Simulation summary

Q: What does PET-OMAD-S (machine-learned potential) give for rutile titanium(IV) oxide (under +1.5% shear between [100] and [001])?
A: The energy relative to the unstrained structure is 0.835 meV per atom and the shearing stress is 1.739 GPa.

Task: estimate the r2SCAN result for Sn5Ge7 (C2) (ε_biax = -1.5% in the (010) plane).
Answer: energy relative to the unstrained structure 3.558 meV per atom and half-trace of the in-plane stress tensor (compression negative) -1.405 GPa

Task: estimate the EAM (force field) result for C15 MgCu2 (ε_biax = -0.75% in the (111) plane).
Answer: energy relative to the unstrained structure 0.912 meV per atom and half-trace of the in-plane stress tensor (compression negative) -1.300 GPa

Q: What does PET-MAD-S 1.6 (machine-learned potential) give for HgZnSSe (P3m1) (ε_biax = +1.6% in the (0001) plane)?
A: The energy relative to the unstrained structure is 3.582 meV per atom and the half-trace of the in-plane stress tensor (compression negative) is 1.455 GPa.

Task: estimate the RPBE result for Sc3AlN4 (Cmmm) (ε_biax = +0.8% in the (001) plane).
Answer: energy relative to the unstrained structure 2.031 meV per atom and half-trace of the in-plane stress tensor (compression negative) 3.604 GPa

Q: What does PBE give for Y2ScAlO6 (P-6m2) (ε_biax = +1% in the (0001) plane)?
A: The energy relative to the unstrained structure is 1.825 meV per atom and the half-trace of the in-plane stress tensor (compression negative) is 2.326 GPa.

Q: What does PET-OMAD-S (machine-learned potential) give for cubic perovskite barium zirconium oxide (ε_biax = -0.8% in the (110) plane)?
A: The energy relative to the unstrained structure is 1.780 meV per atom and the half-trace of the in-plane stress tensor (compression negative) is -2.474 GPa.

Task: estimate the PBE result for Sr2OI2 (Ibam) (ε_biax = +0.5% in the (100) plane).
Answer: energy relative to the unstrained structure 0.185 meV per atom and half-trace of the in-plane stress tensor (compression negative) 0.169 GPa

Task: estimate the PET-MAD-S 1.6+D3(BJ) (machine-learned potential) result for a two-dimensional crystal of W2SSe3 (uniaxial strain εyy = -0.8%, y in-plane and ⊥ shortest lattice vector).
Answer: energy relative to the unstrained structure 0.718 meV per atom and σ2D (uniaxial, tensile positive) -0.940 N/m

Q: What does PET-OMAD-S (machine-learned potential) give for Ti2CdPb (Pmmm) (ε_biax = +0.75% in the (001) plane)?
A: The energy relative to the unstrained structure is 0.971 meV per atom and the half-trace of the in-plane stress tensor (compression negative) is 1.058 GPa.

Task: estimate the PET-OMat-S (machine-learned potential) result for raspite (lead(II) tungstate) ([100] axis strained uniaxially by +0.5%).
Answer: energy relative to the unstrained structure 0.068 meV per atom and applied uniaxial stress (σ > 0 for tension) 0.270 GPa

Q: What does PET-MAD-S 1.6 (machine-learned potential) give for InGa2N3 (P6_3mc) (ε_biax = -0.5% in the (0001) plane)?
A: The energy relative to the unstrained structure is 0.725 meV per atom and the half-trace of the in-plane stress tensor (compression negative) is -1.808 GPa.

Task: estimate the rev-vdW-DF2 result for ZrBr4 (P2/c) (+1.5% biaxial strain in the (001) plane).
Answer: energy relative to the unstrained structure 0.733 meV per atom and half-trace of the in-plane stress tensor (compression negative) 0.284 GPa

Task: estimate the Stillinger-Weber (force field) result for Cd5SSe4 (R3m) (ε_biax = +3% in the (001) plane).
Answer: energy relative to the unstrained structure 17.05 meV per atom and half-trace of the in-plane stress tensor (compression negative) 3.239 GPa

Task: estimate the BLYP+D3 result for Mg2Cd2Zn3O7 (R3m) (+2.4% biaxial strain in the (0001) plane, other dimensions held).
Answer: energy relative to the unstrained structure 10.93 meV per atom and half-trace of the in-plane stress tensor (compression negative) 5.029 GPa

Q: What does PW91 give for alpha-quartz SiO2 (P3121) (+1.2% biaxial strain in the (0001) plane)?
A: The energy relative to the unstrained structure is 0.939 meV per atom and the half-trace of the in-plane stress tensor (compression negative) is 0.901 GPa.